When NiRhF<sub>6</sub> in P-31c is calculated with GAM (remark: doubtful: it includes the strain energy of another functional's geometry), the formation energy is -1.62 eV per atom. We ran MGGAC on Pt<sub>4</sub>NiHg in P4/mmm and found that its net magnetic moment is 0.31 μB per atom.